Simulation summary

optB88-vdW//rev-vdW-DF2 gives the reaction ZrCp2Cl2* + Al(C2H5)3* → Al(C2H5)3Cl* + ZrCp2Cl* on Al-terminated D023-ZrAl3(110) (remark: this method puts whole depositions too far uphill) a ΔE_rxn (species adsorbed separately) of -0.19 eV.
r2SCAN predicts that the recoil ejection of CuS from the surface of S/Cu(111) at a coverage of 1.5 atoms/nm² (kick along the outward normal to the group CuS as a whole with ligands that it shared with its neighbours, which has 9 Cu-Cu and 2 S-Cu bonds to the surface and whose Cu lies 1.60 Å below the highest atom, 0.66 nm² cell at 0 K) has a mean length of its Cu–Cu bonds with the surface prior to the kick of 2.55 Å, a ⟨d(S-Cu)⟩ to the surface before the kick of 2.21 Å, a Cu-S bond length within the group before the kick of 2.22 Å, a sum of Bader charges over the group's atoms prior to recoil of -0.47 e, a pre-recoil Bader charge Q_B of the Cu that receives the kick of 0.13 e and an average QTAIM charge of the Cu atoms directly bonded to it before the impulse of 0.03 e.
r2SCAN+rVV10 gives Nb_1 on clean AlN(10-10) (remark: functionals disagree on its spin) a closest N separation at the diffusion saddle point (lowest-barrier hop) of 1.82 Å, an elevation above the unadsorbed surface's outermost atom at the activated state of the easiest hop of 1.76 Å, a Bader charge at the transition state of the lowest-barrier hop of 0.46 e and an absolute value of the Hirshfeld-projected spin moment on the adatom, easiest-hop TS of 2.31 μ_B.
HISS gives an O vacancy with added 2 H near the interface of amorphous Al2O3 on ZnO(11-20) (d_int = 0.5 Å (in ZnO, from interface #1)) (remark: one site in one model; not checked against measurements) a binding energy of 2 H relative to free atoms (positive = bound), in charge state +2 before and after of 6.61 eV, a binding energy of 2 H relative to free atoms (positive = bound), in charge state +1 before and after of 3.68 eV, a binding energy of 2 H relative to free atoms (positive = bound), in charge state 0 before and after of 4.77 eV and a binding energy vs. 2 free H atoms (bound if > 0), Fermi energy at the conduction-band minimum of ZnO of 5.21 eV.
r2SCAN gives Nb diffusion via vacancies in W2C (P-31m) (substitutional on the W site, paired with V_W) (remark: not checked against measurements) a vacancy–solute binding energy, positive for attraction of 0.04 eV.
r2SCAN predicts that an In atom (bonded to 5 O; 3.81 Å from the defect) at an O vacancy with one H 2.3 Å away (charge -1; as H on metal; the missing O was bonded to 1 In and 3 Zn; the metals nearest to the vacant site are In at 1.5 Å, Zn at 1.7 Å, Zn at 1.9 Å, Zn at 2.4 Å and Zn at 3.4 Å) in amorphous In-Zn mixed oxide with a molar In-to-Zn ratio of 1:1 (remark: such values missed their lab check, which had only other elements; a learned potential made the glass; it may ionize in a larger cell; metals trap two of the electrons, and in HSE06 such forms are almost never as stable as charge +1) has a nuclear quadrupole interaction constant C_Q(¹¹⁵In) of -128 MHz and an electric field gradient asymmetry parameter of 0.67.
G0W0@ωB97X-D3(BJ)//ωB97X-D3(BJ) gives gaseous ReOCl3 (name: trichlorooxorhenium) (remark: not checked against measurements) a binding energy of occupied level 13, counted from the highest, with levels of like energy grouped of 15.5 eV, a binding energy of occupied level 14, counted from the highest, with levels of like energy grouped of 25.5 eV and a binding energy of occupied level 15, counted from the highest, with levels of like energy grouped of 29.9 eV.
rev-vdW-DF2 gives the surface reaction WOF_ad → WF_ad + O_ad on Si-terminated WSi2(112) (tetragonal phase) in the presence of 9.6 coadsorbed F per nm² (surface cell area 1.24 nm²) (remark: this method missed its lab check on clean surfaces' barriers; the surface itself rearranges; the layer rearranges into a higher form than its reference, and a lower one may exist; the barrier may be too high, as the path starts above the reactants' lowest state; may include a further rebuilding of the surface) a barrier height from the adsorbed reactant to the transition state of 1.69 eV.
r2SCAN+rVV10 gives the band of the umbrella of SiH3 bonded to Ge (mixed with the umbrella of SiH3 bonded to Si; one mode per cell) at the reacting site after the step Si2H6(g) → SiH3* + SiH3* (at neighbouring atoms of two dimers in one row (bare Si and bare Ge)) on Si(001)-2×1 with all other surface sites capped by H (cell area 2.4 nm²) (remark: not checked against measurements; the product may have lower forms) a surface-normal component of the infrared intensity per cell of 19 km/mol.
r2SCAN molecular dynamics gives a recoil event initiated on the oxygen sublattice of ZnGaInO4 (Ga/Zn-ordered layered cell with b shortest and c longest, coordinated by 3 In and 1 Zn, 182-atom cell, 0 K, kick tilted about 3° from [-100], 30° off the closest bond direction, missing the In atom 1.9 Å downrange by 1.1 Å) (remark: may be off, as a trajectory didn't conserve energy well) a highest kinetic energy reached by any atom except the primary knock-on atom after a recoil of 15.7 eV of 2.1 eV and a highest kinetic energy reached by any atom except the primary knock-on atom after a recoil of 17.2 eV of 3.5 eV.
PBE0-D3(BJ) on r2SCAN+rVV10 geometries gives the reaction Zn-O + HF → Zn-F + H-O of one molecule with one Zn-O bond in non-crystalline Zn2SiO4 (single typical site, bond length 2.09 Å, first shell of target Zn: 4 O, of leaving O: 1 Si and 3 Zn, angles to the bond at O: 89°, 104°, 121°) (remark: a learned potential made the glass; the molecule falls apart with no barrier) a computed band gap E_g of the simulation cell (Γ point, product) of 4.88 eV.
PBE0-D3(BJ) on r2SCAN+rVV10 geometries gives the reaction Hf-O + H2 → Hf-H + H-O of one molecule with one Hf-O bond in non-crystalline HfAl2O5 (one scissile bond of 1.93 Å selected for a low-lying transition state, with 7 O around the target Hf and 2 Hf around the leaving O, whose other bond is at 150° to it) (remark: the same calculation in r2SCAN+rVV10 missed its lab check on reaction energies; a learned potential made the glass; the search is unsure in glasses with a metal; the attacked bond doesn't fully break) a ΔE_r with respect to the isolated gas molecule and the empty glass host (exothermic if < 0) of 1.00 eV.